{"compound": "the gas-phase dissociative electron attachment e⁻ + SbF2Br → SbFBr + F⁻", "method": "B2GP-PLYP-D3(BJ)//ωB97X-D3(BJ)", "remark": "not checked against measurements", "minimum energy thermochemically required for the reaction at 0 K [eV]": 1.36}
{"compound": "amorphous SiO2 (densified)", "system": "one He atom, lowest-energy interstitial site of one cell, centre 2.76 Å from the nearest pristine host atom, shortest contact with the host He···O 2.78 Å", "method": "r2SCAN on r2SCAN+rVV10 geometries", "remark": "not checked against measurements; the glass is a bond-switching model", "ΔE_sol (free gas → dissolved state, negative if exothermic) [eV]": 0.02}
{"compound": "substitutional Al at the Si site 1.6 Å below the Ni/Si-terminated NiSi(010) surface", "system": "axes chosen so that b < a < c", "method": "RPBE on rescaled rev-vdW-DF2 geometries", "remark": "the same calculation in rev-vdW-DF2 missed its lab check on pure metals", "ΔE_sub (Al from Al(s), Si to Si(s)) [eV]": 0.02, "ΔE_seg (this site minus the equivalent site at 5.0 Å depth) [eV]": 0.05}
{"compound": "hydrogenated amorphous SiC with 42 atomic percent hydrogen (simulated as Si40C44H60)", "system": "one CO2 molecule, lowest-energy interstitial site of one cell, centre 2.25 Å from the nearest pristine host atom, shortest contact with the host O···H 2.35 Å", "method": "PBE0-D3(BJ) on r2SCAN+rVV10 geometries", "remark": "not checked against measurements; the glass is a bond-switching model; for the intact gas, which may also react with the glass", "ΔE_sol (free gas → dissolved state, negative if exothermic) [eV]": -0.17}
{"compound": "anatase TiO2 with 1 Be for Ti and 1 interstitial Be in 8 formula units", "system": "lowest arrangement found, stress-free, space group P1, the ideal anatase cell's axes a ≤ b", "method": "PBEsol", "remark": "the same calculation in r2SCAN+rVV10 missed its lab check; the cell is polar, so this may be a frozen ferroelectric's response", "soft-mode frequency along the a axis [1/cm]": 143, "wavenumber of the soft transverse optical phonon polarised along b [1/cm]": 222, "soft phonon frequency for polarization along c [1/cm]": 257, "proportion of the ionic dielectric response along a arising from the soft phonon": 0.24, "soft-mode fraction of the ionic dielectric constant along b": 0.17, "soft-mode dielectric strength normalised to the sum over all polar phonons (E ∥ c)": 0.13}
{"compound": "Si dangling bond (backed by two N and one O) with As in place of the Si near the interface of SiO2 on Si3N4", "system": "at a depth of 0.7 Å in amorphous Si3N4 from interface 2", "method": "HSE06", "remark": "one site in one model", "net spin magnetic moment in charge state -1 [μB]": 1, "d_min of the As atom (bond to N, q = -1) [angstrom]": 1.789, "Q(As) from IAO analysis, charge state -1 [e]": 0.74, "Hirshfeld spin population of the most spin-polarized atom, As, charge state -1 [μB]": 0.63}
{"compound": "gas-phase dissociation ZrCl3(NHMe)⁻ → ZrCl3 + NHMe⁻", "method": "ωB97M-V//ωB97X-D3(BJ)", "remark": "not checked against measurements", "0 K dissociation energy [eV]": 4.68}
{"compound": "4H-SiC (P63mc) doped with tellurium to 3.0×10²¹ cm⁻³ (6.25% of the carbon sites)", "system": "periodic array of neutral dopants, site beside 4 Si (hexagonal), at the undoped r2SCAN lattice, site symmetry 3m", "method": "r2SCAN", "remark": "not checked against measurements; another form is close in energy, and other methods may prefer it", "average Te nearest-neighbor distance [angstrom]": 2.346, "shortest Te nearest-neighbor distance [angstrom]": 2.330, "longest bond distance from Te to its first coordination shell [angstrom]": 2.351, "off-centre displacement of tellurium [angstrom]": 0.07, "mean NN distance d_NN of the replaced atom (undoped host) [angstrom]": 1.886, "average linear lattice strain if the cell were allowed to relax [%]": 2.282}
{"compound": "low-density non-crystalline InGaZnO4 (mass density 4.75 g/cm³)", "system": "In atom (with a share of the trapped electrons; neighbours O at 2.04, 2.10 and 2.10 Å; nearest metal Zn at 2.79 Å; 1.73 Å from the defect) at an O vacancy (charge 0; the missing O was bonded to 2 In and 1 Ga; nearest metals In at 1.7 Å, Ga at 1.7 Å, In at 1.8 Å, Zn at 3.4 Å and In at 3.8 Å)", "method": "LAK on r2SCAN geometries", "remark": "such values missed their lab check, which had only other elements; a learned potential made the glass", "C_Q (e²qQ/h) of ¹¹⁵In [MHz]": 230, "asymmetry η_Q of the quadrupole coupling tensor": 0.32}
{"compound": "gas-phase dissociative ionization e⁻ + AlMe(OSiH3) → AlMe + SiH3O⁺ (rearranged) + 2 e⁻", "method": "PBE0-D3(BJ)//ωB97X-D3(BJ)", "remark": "not checked against measurements", "minimum energy thermochemically required for the reaction at 0 K [eV]": 10.51}
{"compound": "gaseous S(O)H2⁻", "system": "doublet, in loosely held pieces, anion of: dihydridooxosulfur", "method": "ωB97X-D3(BJ)", "harmonic vibrational wavenumber (mode 1 of 6, in increasing order) [1/cm]": 220, "harmonic vibrational wavenumber (mode 2 of 6, in increasing order) [1/cm]": 255, "harmonic vibrational wavenumber (mode 3 of 6, in increasing order) [1/cm]": 469, "harmonic vibrational wavenumber (mode 4 of 6, in increasing order) [1/cm]": 849, "harmonic vibrational wavenumber (mode 5 of 6, in increasing order) [1/cm]": 2718, "harmonic vibrational wavenumber (mode 6 of 6, in increasing order) [1/cm]": 2977}
{"compound": "hydrogen-passivated Si0.5Ge0.5(100)-(2×1) surface with a single H on every dimer atom", "system": "reaction Ge-H* + HfCl4 → Ge-HfCl3* + HCl, simulation cell cross-section 1.22 nm²", "method": "r2SCAN+rVV10", "remark": "one random arrangement of the alloy", "d_TS(H–Cl) of the bond formed in the reaction [angstrom]": 1.39, "d_TS(Hf–Ge) of the bond formed in the reaction [angstrom]": 2.77, "Ge–H separation at the saddle point for the bond that breaks [angstrom]": 2.13, "lower limit of the transition-state imaginary frequency [1/cm]": 226}
{"compound": "gas-phase dissociative electron attachment e⁻ + InMe2F → InMeF + CH3⁻", "method": "PBE0-D3(BJ)//ωB97X-D3(BJ)", "remark": "not checked against measurements", "minimum energy thermochemically required for the reaction at 0 K [eV]": 2.63}
{"compound": "germanium", "space_group": "P63/mmc", "system": "Sn-on-Ge substitutional defect at the (0001)-plane I3 (T2) SF, q = 0", "method": "r2SCAN (VASP)", "ΔV_rel at a site remote from the fault plane [Å3]": 10.8}
{"compound": "thermal ALD of NiSi2 on Si-terminated NiSi2(111) from NiCp(NO), then SiH3N(CH3)2", "system": "doses: 10 Pa for 2 s then 100 Pa for 10 s, with 5 s purges", "method": "a mean-field microkinetic model on r2SCAN+rVV10//rev-vdW-DF2 (worse than guessing on published processes)", "remark": "this model missed its lab check; growth from the precursor alone may be false; the model has no sink for the precursor's carbon, so any that stays limits growth; saturation is unsure, as dense layers rebuild the surface; no growth of NiSi2, with solid SiO2 favoured; that may be false, as this functional puts deposition too far uphill; not yet steady", "net Ni deposition per ALD cycle at 200 °C [atoms/nm²]": 0.00, "net Si deposition per ALD cycle at 200 °C [atoms/nm²]": 0.00}
{"compound": "bare h-La2O3(0001)", "system": "Hf atom (in C6H18HfN3; bonded to 3 N, and to 2 O of the surface) of the adsorbed product of the step Hf(NMe2)4 → Hf(NMe2)3* + NMe2*, coverage = 0.83/nm2", "method": "r2SCAN ΔSCF on r2SCAN+rVV10 geometries", "remark": "not checked against measurements; the product may have lower forms; less sure for a transition metal in a compound", "initial-state part of the Hf 4f7/2 shift (relative to Hf bonded to 4 N in gaseous Hf(NMe2)4) [eV]": -0.11}
{"compound": "amorphous In-Ga-Zn-O (In:Ga:Zn = 1:3:6)", "system": "Ga atom (bonded to 4 O; 3.67 Å from the defect) at an O vacancy (charge +2; the missing O was bonded to 1 Ga and 2 Zn; nearest metals Ga at 1.8 Å, Zn at 2.6 Å, Zn at 3.0 Å, Zn at 3.3 Å and Zn at 3.5 Å)", "method": "r2SCAN", "remark": "not checked against measurements; a learned potential made the glass; includes a lasting rearrangement of the glass; without the cell's charged background, about 0.2 eV higher per unit of positive charge; with the core hole its sign may differ", "Ga 1s binding energy shift in the initial-state approximation, relative to the Ga mean in the pristine film [eV]": 0.31, "Ga 1s binding energy shift in the initial-state approximation, relative to the same atom without the defect [eV]": 0.08}
{"compound": "TiN(001)–monoclinic HfO2(010)–TiN(001) sandwich structure", "system": "Ti atom (bonded to 6 N at 1.90 to 2.33 Å; bonded to the added N; in the electrode's outer plane) at N on O's site (2.1 Å into the monoclinic HfO2(010) from the electrode's outer plane) in a stack", "method": "PBEsol ΔSCF on r2SCAN geometries", "remark": "atoms' shifts narrowly missed their lab check; one small model of the interface; the stack has a lower, rebuilt form; includes a wider rearrangement of the stack; atoms move off their sites", "titanium 2p3/2 photoelectron binding energy E_b below the Fermi level, calibrated to one experimental reference line [eV]": 455.94, "ΔBE of Ti 2p (reference: mean line inside the electrode, defect absent) [eV]": 0.42, "Ti 2p core-level shift in the initial-state approximation, relative to the average for atoms inside the electrode in the absence of the defect [eV]": 0.19, "contribution of final-state effects to the titanium 2p XPS shift from the mean peak position inside the electrode of the defect-free system [eV]": 0.23}
{"compound": "o-hafnium(IV) oxide", "space_group": "Pca21", "system": "hafnium vacancy (V(Hf)), q = -1, S = 1/2, approximately C1 symmetry", "method": "r2SCAN on HSE06 geometries", "remark": "the state is in doubt; the electron may be partly the host's own", "total spin population on the Hf atoms [electrons]": 0.00, "total spin population on the O atoms [electrons]": 1.00}
{"compound": "Zn(C2H5)2 adsorbed on Mo(110) with an Zn precoverage of 14.3 nm⁻²", "system": "cell cross-section 1.12 nm^2", "method": "rev-vdW-DF2", "remark": "this method missed its lab check on clean surfaces", "surface binding energy of the adsorbate, E_b (negative if bound) [eV]": -0.64}
{"compound": "bare W(110) surface versus an amorphous Si3N4 surface with 4.3 NH2 per nm² and 4.3 NH per nm²", "system": "initial uptake of HfCl4 after the inhibitor trimethoxy(phenyl)silane (100 Pa; a layer with a one-molecule gap in each cell wherever it stays), p_precursor = 10 Pa", "method": "transition-state theory on optB88-vdW//r2SCAN+rVV10 (no better than guessing on published processes)", "remark": "r2SCAN+rVV10 missed its lab check on sticking probabilities; first steps on ideal surfaces, not a film's selectivity; one patch of a glass that a learned potential made; the slab has a lower form; this approach missed its lab check on selectivity; uptake on Si3N4 may be too high; uptake on W(110) may be too high", "base-10 logarithm of the uptake rate on W(110) relative to Si3N4 at 150 °C": 0.0, "base-10 logarithm of the uptake rate on W(110) relative to Si3N4 at 250 °C": 0.0, "base-10 logarithm of the uptake rate on W(110) relative to Si3N4 at 350 °C": 0.0}
{"compound": "gaseous Al(NH2)", "system": "name: amidoaluminium", "method": "ωB97M-V without VV10//ωB97X-D3(BJ)", "dipole moment μ [D]": 1.00}
{"compound": "tin-doped In2O3 (Ia-3) with [Sn_In] = 1.9×10²¹ cm⁻³ (6.25% of that sublattice)", "system": "periodically repeated neutral dopants, site with 6 O neighbors and point symmetry -3, r2SCAN lattice constants of the pristine host, no SOC", "method": "TASK on r2SCAN geometries", "remark": "not checked against measurements; another form is close in energy, and other methods may prefer it", "number of free electrons per dopant atom": 1}
{"compound": "Rh(110) slab with a single Ta-for-Rh substitution at 1.2 Å depth", "method": "rev-vdW-DF2", "perpendicular height of tantalum measured from the outermost atoms of the clean surface [angstrom]": -1.12, "off-center displacement of Ta [angstrom]": 0.09, "Ta–Rh nearest-neighbour distance [angstrom]": 2.61, "Ta Bader charge [e]": 1.44, "largest atomic displacement in the host lattice [angstrom]": 0.06}